{"formula": "β-Si3N4(0001) with 6.0 NH2 and 6.0 NH per nm²", "case": "reaction N-Hf(NH2)2(NMe2)* + NH3 → N-Hf(NH2)3* + HNMe2 (co-reactant's ligand exchange; following N-H* + Hf(NMe2)4 → N-Hf(NMe2)3* + HNMe2 and then N-Hf(NMe2)3* + NH3 → N-Hf(NH2)(NMe2)2* + HNMe2 and then N-Hf(NH2)(NMe2)2* + NH3 → N-Hf(NH2)2(NMe2)* + HNMe2; the grafted Hf is bonded to one N, one NH and one NH2 of the surface), 1.50 nm² cell", "xc": "transition-state theory on HSE06-D3(BJ)//r²SCAN+rVV10", "remark": "r2SCAN+rVV10 missed its lab check on barriers; the products lie above the transition state", "log10 of the reaction rate per free site in s⁻¹ from the gas at 1 Torr and 100 °C": 0.7, "log10 of the reaction rate per free site in s⁻¹ from the gas at 1 Torr and 200 °C": 1.0, "log10 of the reaction rate per free site in s⁻¹ from the gas at 1 Torr and 300 °C": 1.2, "log10 of the reaction rate per free site in s⁻¹ from the gas at 1 Torr and 400 °C": 1.3, "lg(k/s⁻¹), adsorbed state → TS, at 100 °C": 2.9, "lg(k/s⁻¹), adsorbed state → TS, at 200 °C": 5.1}
{"formula": "reaction MoCpN(CO)2* → MoN(CO)2* + (Cp)* on Mo(110)", "xc": "RPBE//rev-vdW-DF2", "remark": "only an estimate, as no saddle converged", "activation energy (E_a) relative to the adsorbed reactant state [eV]": 2.57}
{"formula": "RuCp2 adsorbed on Ru(0001) precovered with 3.8 NH per nm²", "case": "slab cell with a surface area of 1.59 nm²", "xc": "RPBE//rev-vdW-DF2", "remark": "the same calculation in rev-vdW-DF2 missed its lab check on clean surfaces", "energy of adsorption (negative = exothermic) [eV]": 0.14}
{"formula": "vanadium on W's site beside a vacancy of S in free-standing monolayer 2H-WS2", "xc": "rev-vdW-DF2", "remark": "such values missed their lab check", "charge-state transition level (0/-) referenced to the VBM [eV]": 0.52, "charge-state transition level (0/-) under the CBM [eV]": 1.34, "(0/-1) charge transition level relative to the vacuum level [eV]": -5.41, "charge-state transition level (-/2-) referenced to the VBM [eV]": 2.67, "charge-state transition level (-/2-) under the CBM [eV]": -0.80, "(-1/-2) charge transition level relative to the vacuum level [eV]": -3.26}